First-principles data

MACE-MPA-0 (machine-learned potential) gives Mn3FeCo10 (Pm) a formation energy of 0.04 eV atom⁻¹.
GGA-PBEsol predicts that Ti10Mn8FeRu (#139) has a formation energy of -0.35 eV atom⁻¹.
SOGGA11 predicts that Zn2SnSe4 (#111) has a formation energy of -0.42 eV atom⁻¹.
PET-OMat-S (machine-learned potential) predicts that Nb2WMoC4 (P3m1) has a formation energy of -0.19 eV atom⁻¹.
GGA-PBEsol gives Ag2Pd4Al (#1) a formation energy of -0.32 eV atom⁻¹.
rVV10 gives a 2D sheet of ZrSnS2Se2 (#12) (1 layer) a formation energy of -0.81 eV atom⁻¹.
N12 gives ordered Zn0.125Cd0.125Hg0.75Te (#6) (remark: doubtful: it includes the strain energy of another functional's geometry) a formation energy of -0.20 eV atom⁻¹.
GGA-PBEsol gives Zr4CoNiPt2 (Pm) a formation energy of -0.75 eV atom⁻¹.
HSE predicts that YNi2SiP (#107) (remark: doubtful: it includes the strain energy of another functional's geometry) has a formation energy of -1.06 eV atom⁻¹.
r2SCAN+D3(BJ) gives Zr3SnS8 (Cm) a formation energy of -1.51 eV atom⁻¹.
vdW-DF2 gives ordered Mg0.4Cd0.4Zn0.2S (#44) (remark: doubtful: it includes the strain energy of another functional's geometry) a formation energy of -1.17 eV atom⁻¹.
r2SCAN+SOC gives Pd4Te (#114) (remark: doubtful: it includes the strain energy of another functional's geometry) a formation energy of -0.19 eV atom⁻¹.